DFT results

formula & space group & case & functional & remark & result \\
\hline
Hf$_2$RuSi$_2$ & P4/mbm, tetragonal & - & HSE06 & - & density of states within about 0.4 eV of the Fermi level 0.285 states/eV per atom \\
Ni$_8$Au & I4/mmm, tetragonal & substitutional Pd on the Ni site (next to 2 Au and 10 Ni), doped with 12.5% palladium & HSE06 & doubtful: the cell isn't fully relaxed & density of states within about 0.4 eV of the Fermi level 0.297 states/eV per atom; spin polarisation near the Fermi level -28.86 %; net spin moment of the cell 6.764 μB; largest spin moment on one atom 1.016 μB \\
Mg$_2$Si & P-62m, hexagonal & substitutional As on the Si site (site 2 of 2), 1-in-18 replacement & HSE06 & - & density of states within about 0.4 eV of the Fermi level 0.161 states/eV per atom \\
Y2C2Se & P-1 & Ta substituting for Y, 1 in 12 & HSE06 & doubtful: the cell isn't fully relaxed & density of states within about 0.4 eV of the Fermi level 0.200 states/eV per atom \\
Cu$_2$Te & C2/m, monoclinic & neutral interstitial Cu, supercell size: 24 atoms & HSE06+D3(BJ) & - & density of states within about 0.4 eV of the Fermi level 0.151 states/eV per atom \\
La$_8$Rh$_3$Co & R-3m, rhombohedral & neutral vacant La site (next to 3 Rh), supercell size: 24 atoms & r2SCAN+rVV10 & doubtful: it relaxed to a cell whose proportions differ from the given one's by over 8% & density of states within about 0.4 eV of the Fermi level 0.874 states/eV per atom \\
LaRh$_2$PtB & P4/mmm, tetragonal & neutral vacant B site, supercell size: 30 atoms & HSE06 & - & density of states within about 0.4 eV of the Fermi level 0.377 states/eV per atom \\
Sc$_8$Sn$_3$GeN$_2$ & Amm2, orthorhombic & - & HSE06 & - & density of states within about 0.4 eV of the Fermi level 0.572 states/eV per atom \\
L12 ZrRh$_3$ & Pm-3m, cubic & - & LDA & - & density of states within about 0.4 eV of the Fermi level 0.952 states/eV per atom \\
black P & - & substitutional C dopant, 1-in-24 replacement & rev-vdW-DF2 & - & density of states within about 0.4 eV of the Fermi level 0.137 states/eV per atom \\
ZrTaSeTe$_3$ & P3m1, trigonal & neutral Te-on-Se antisite, supercell size: 24 atoms & HSE06+D3(BJ) & - & density of states within about 0.4 eV of the Fermi level 0.356 states/eV per atom \\
Mg2LaPt2 & Fmmm & - & revTPSS & - & density of states within about 0.4 eV of the Fermi level 0.487 states/eV per atom \\
Ir$_5$GaAl$_4$ & P4/mmm, tetragonal & neutral Ir-on-Al antisite (site 2 of 2), supercell size: 40 atoms & r2SCAN+SOC & - & density of states within about 0.4 eV of the Fermi level 0.368 states/eV per atom \\
SrAu$_2$In & R-3m, rhombohedral & substitutional Cd on the In site, 1-in-8 replacement & HISS & - & density of states within about 0.4 eV of the Fermi level 0.367 states/eV per atom \\
Y$_5$P$_4$Sb & R-3m, rhombohedral & substitutional Si on the P site (site 1 of 2), 1-in-12 replacement & HSE06 & - & density of states within about 0.4 eV of the Fermi level 0.145 states/eV per atom \\
Ti5Ge3 & Fmmm & neutral Ge-on-Ti antisite (14-fold site), 32-atom cell & HSE06 & - & density of states within about 0.4 eV of the Fermi level 0.625 states/eV per atom \\
Ca$_2$YCu$_4$Ge$_4$ & C2/m, monoclinic & substitutional Hf on the Ca site, 1-in-6 replacement & PBEsol & - & density of states within about 0.4 eV of the Fermi level 0.355 states/eV per atom \\
Sc2ZrIr9 & P4/mmm & neutral Ir-on-Sc antisite, 24-atom cell & r2SCAN & - & density of states within about 0.4 eV of the Fermi level 0.714 states/eV per atom \\
Au$_3$Ag$_7$In$_2$ & P3m1, trigonal & neutral Au-on-Ag antisite (site 3 of 7), supercell size: 48 atoms & r2SCAN & - & density of states within about 0.4 eV of the Fermi level 0.309 states/eV per atom \\
CaMg$_6$La & P-6m2, hexagonal & neutral vacant Ca site, supercell size: 48 atoms & r2SCAN & - & density of states within about 0.4 eV of the Fermi level 0.670 states/eV per atom \\
Mg$_7$Zn & P3m1, trigonal & neutral vacant Mg site (site 3 of 3), supercell size: 72 atoms & vdW-DF2 & - & density of states within about 0.4 eV of the Fermi level 0.378 states/eV per atom \\
CoPtSe$_4$ & - & neutral vacant Co site in a sheet, supercell size: 36 atoms & rev-vdW-DF2 & - & density of states within about 0.4 eV of the Fermi level 0.566 states/eV per atom \\
WRu$_2$Zn & Fm-3m, cubic & neutral Zn-on-W antisite, supercell size: 32 atoms & r2SCAN+D3(BJ) & - & density of states within about 0.4 eV of the Fermi level 0.350 states/eV per atom \\
BaNb$_5$O$_8$ & P4/m, tetragonal & neutral interstitial Nb, supercell size: 28 atoms & HSE12s & - & density of states within about 0.4 eV of the Fermi level 0.153 states/eV per atom \\
Ba3ZrRu2O9 & P63/mmc & Sn substituting for Ru, 1 in 4 & revTPSS & - & density of states within about 0.4 eV of the Fermi level 0.435 states/eV per atom \\
Nb6NiCu & I4/mmm & - & r2SCAN & - & density of states within about 0.4 eV of the Fermi level 0.946 states/eV per atom \\
MoVSn$_2$S$_8$ & P3m1, trigonal & substitutional Te on the S site (site 2 of 8), 1-in-32 replacement & r2SCAN+D3(BJ) & - & density of states within about 0.4 eV of the Fermi level 0.173 states/eV per atom; net spin moment of the cell 4.3 μB; largest spin moment on one atom 1.195 μB \\
RuRh$_2$Pt$_6$ & C2/m, monoclinic & - & SCAN+rVV10 & - & density of states within about 0.4 eV of the Fermi level 1.397 states/eV per atom \\
LaIr$_2$PdAl$_4$ & R-3m, rhombohedral & substitutional Ni on the Al site (13-fold site), 1-in-16 replacement & HSE06 & - & density of states within about 0.4 eV of the Fermi level 0.321 states/eV per atom \\
SrCoRuGe$_2$ & I-4m2, tetragonal & substitutional Ir on the Co site, 1-in-5 replacement & r2SCAN+rVV10 & - & density of states within about 0.4 eV of the Fermi level 0.471 states/eV per atom \\
TiNb5Al2C4 & P3m1 & Sn substituting for Nb (site 2 of 5), 1 in 20 & HISS & - & density of states within about 0.4 eV of the Fermi level 0.259 states/eV per atom \\
TaMoN & P4/nmm, tetragonal & substitutional Sb on the Mo site, 1-in-8 replacement & r2SCAN-L & - & density of states within about 0.4 eV of the Fermi level 0.290 states/eV per atom \\